{"formula": "Fe₂Nb₂Y", "sg": "I4/mmm, tetragonal", "xc": "r²SCAN", "lightness in the CIE L*a*b* color space": 79, "a*": -1, "yellowness (b*)": -1, "C*_ab": 1}
{"formula": "AlPdSrZn₂", "sg": "Imm2, orthorhombic", "xc": "r²SCAN", "reflectance at a wavelength of 450 nm [%]": 69, "reflectance at a wavelength of 550 nm [%]": 78, "reflectance at a wavelength of 633 nm [%]": 78, "reflectance at a wavelength of 650 nm [%]": 78}
{"formula": "C₄H₂₄B₂MgN₄", "sg": "P2₁2₁2, orthorhombic", "xc": "r2SCAN+rVV10", "K_0 [GPa]": 16}
{"formula": "As₄Ba₃Sn₂", "sg": "P2₁/c, monoclinic", "xc": "HSE", "calculated direct band gap [eV]": 1.38, "calculated band-gap energy (incl. SOC) [eV]": 1.27}
{"formula": "Au₂MnPd", "sg": "P4/mmm, tetragonal", "xc": "r²SCAN", "ρλ along the worst axis [×10⁻¹⁶ Ω m²]": 36.5}
{"formula": "BFN₂Sr₂", "sg": "Pnma, orthorhombic", "xc": "HSE", "calculated direct band gap [eV]": 3.74, "calculated band-gap energy (incl. SOC) [eV]": 3.74}
{"formula": "GaInO₆Zn₃", "sg": "Cm, monoclinic", "xc": "r²SCAN", "K_0 [GPa]": 163}
{"formula": "Ir₅Rh₄", "sg": "Immm, orthorhombic", "xc": "r²SCAN", "imaginary part of the dielectric constant due to interband transitions at 3 eV": 16, "imaginary part of the dielectric constant due to interband transitions at 5 eV": 4.3}